We ran DFT-r2SCAN on the Ir-Rh-Co-Al compound IrRh2CoAl4 [R-3m, No. 166] and found that its calculated bandgap is 0.00 eV.
We ran MACE-MPA-0 (machine-learned potential) on FePd4 [I4/m] and found that its G_VRH is 58.43 GPa, its Young's modulus E in the Hill approximation is 156.9 GPa, its single-crystal elastic constant C11 is 226.3 GPa, its single-crystal elastic constant C12 is 119.7 GPa, its single-crystal elastic constant C13 is 151.0 GPa and its single-crystal elastic constant C33 is 203.0 GPa.
When a neutral Ag vacancy (V_{Ag}) in K4AgAuP2 (potassium silver gold phosphide) [C2/m, No. 12] (32 atoms per supercell, pure elements as reference) is calculated with DFT-PBEsol, the E_form is 1.32 eV.
We ran DFT-HSE06 on a (110) film of Y-Zn-In compound Y2ZnIn (thickness of about 8 Å, with substitution of the outermost In by Al) and found that its calculated bandgap is 0.00 eV.